{"formula": "monoclinic La₄GeP₂Se", "sg": "P2/m, #10", "xc": "r²SCAN", "length of lattice vector a [Å]": 7.517, "length of lattice vector b [Å]": 4.317, "lattice constant c [Å]": 7.527}